Computed values

* rutile O2Ti [P4_2/mnm, No. 136], Ag substitutional on Ti, charge -2, spin 1/2, about C2h symmetry, nucleus: Ti with 6 O at 1.85 to 2.00 Å, 3.58 Å from the atom with the most spin, mean of 4 alike: DD-PBE0 on HSE06 geometries (remark: not checked against measurements) quadrupole coupling eQVzz/h of ⁴⁷Ti -30.3 MHz